1. C$_{16}$H$_{11}$N$_{3}$PtS$_{4}$ in P$\bar{1}$: r2SCAN+rVV10 spin-orbit-corrected cohesive energy E$_{coh}$ 5.08 eV atom⁻¹
2. ZnPt$_{2}$NiSc$_{2}$ in Ibam: DFT (r2SCAN) per-atom electron population of the occupied Sc(3d) states 1.8, mean energy of the filled scandium 3d states measured from the Fermi level -2.55 eV, per-atom electron population of the occupied Ni(3d) states 8.9, mean energy of the filled nickel 3d states measured from the Fermi level -1.45 eV, per-atom electron population of the occupied Pt(5d) states 9.1, mean energy of the filled platinum 5d states measured from the Fermi level -3.89 eV
3. CsRb2Br3 in Immm: r2SCAN+rVV10 E above hull 22 meV per atom, E$_{coh}$ 3.14 eV atom⁻¹, density 3.54 g/cm3
4. Ti2AuZn6 in Cmmm: DFT (r2SCAN) V/N 15.3 Å^3/atom